Relaxed structures from a DFT study of the gas-phase oxidative addition Rh(CH2CHCH2)(CO)2 + PH3 → RhH(CH2CHCH2)(PH2)(CO)2

They can include metastable forms and fragments. Learned potentials proposed many of the starting structures.

A free molecule (5 C, 8 H, 2 O, 1 P and 1 Rh atoms, singlet), relaxed in ωB97X-D3(BJ):
17
pbc="F F F"
Rh 0.07 0.281 -0.229
C -0.204 -1.722 0.577
H -0.038 -2.562 -0.101
H -1.16 -1.742 1.109
C 0.927 -1.124 1.207
H 1.928 -1.45 0.909
C 0.801 0.07 1.932
H 1.701 0.597 2.256
H -0.106 0.271 2.508
C -1.767 0.784 0.355
O -2.841 1.057 0.598
C 0.658 2.004 -0.803
O 1.024 3.003 -1.204
H 1.371 -0.195 -0.966
P -0.74 -0.325 -2.388
H -1.772 0.644 -2.542
H 0.148 0.409 -3.217
